First-principles data

free-standing (111) slab of nonpolar orthorhombic (Pbcn) ZrO2 with 5 cation layers, 2 adsorbed H2O per face per 48 Å² surface unit cell, indices based on a 5.0 × 5.6 × 5.2 Å unit cell by r²SCAN+rVV10 (remark: not checked against measurements; the Pbcn crystal isn't quite a minimum; it may have no barrier to the lower form; only metastable) → tensile surface stress along the 7.22 Å in-plane lattice vector (compression negative) 1.20 N/m, surface stress perpendicular to the 7.22 Å cell edge (tensile positive) 0.07 N/m, shear surface stress abs(f12) (axis 1 along the 7.22 Å lattice vector) 0.57 N/m